compound  symmetry  system  functional  relative energy vs. the R3m ordering with 14% heteroatomic pairs [meV per atom]
rhombohedral Zn7S4Se3  R3m  R3m atomic arrangement with 29% mixed pairs  Stillinger-Weber (force field)  1.190